{"formula": "PtSe2(0001) deposited on MgBr2(0001)", "xc": "r²SCAN+rVV10", "remark": "this method failed a lab check: work of separation", "interfacial work of separation [J m-2]": 0.253}